Simulation summary

compound; space group; method; remark; energy of mixing from YbIr2 and YbPd2 in the Fd-3m structure [meV/atom]
Yb2PdIr3; R-3m, No. 166; optB88-vdW; doubtful: it includes the strain energy of another functional's geometry; 21.06